Simulation summary

According to DFT-r2SCAN, an H atom (neighbours Zn at 1.62 Å (which has 3 O), Zn at 1.71 Å (3 O); nearest O at 2.58 and 2.71 Å) at an O vacancy holding one H (charge 0; as H on metal; the missing O was bonded to 2 In and 2 Zn; nearest metals Zn at 1.9 Å, In at 2.0 Å, Zn at 2.0 Å, In at 2.5 Å and In at 3.5 Å) in amorphous indium gallium zinc oxide with an atomic ratio of In:Ga:Zn = 2:1:3 (remark: not checked against measurements; a learned potential made the glass; it may ionize in a larger cell; this form is never the stable one in HSE06) has an isotropic hyperfine coupling a_iso(¹H) of 70.1 MHz, a ¹H hyperfine coupling tensor principal component (smallest in magnitude) of 68.7 MHz, an A_mid(¹H) (hyperfine principal value of intermediate magnitude) of 69.4 MHz and a ¹H hyperfine interaction along the principal axis of strongest coupling of 72.2 MHz.
At the HSE06 on r2SCAN geometries level, an H atom (neighbours Zn at 1.68 Å (which has 3 O), Zn at 1.79 Å (4 O); nearest O at 2.58 and 2.59 Å) at interstitial H (charge 0; as H on metal; nearest metals Zn at 1.7 Å, Zn at 1.8 Å, Zn at 3.0 Å, In at 3.6 Å and In at 3.7 Å) in amorphous indium gallium zinc oxide with an atomic ratio of In:Ga:Zn = 3:1:2 (remark: a learned potential made the glass; the structure isn't a minimum in HSE06; this form is never the stable one in HSE06) shows an isotropic hyperfine coupling a_iso(¹H) of 442 MHz, a ¹H hyperfine coupling tensor principal component (smallest in magnitude) of 440 MHz, an A_mid(¹H) (hyperfine principal value of intermediate magnitude) of 442 MHz and a ¹H hyperfine interaction along the principal axis of strongest coupling of 445 MHz.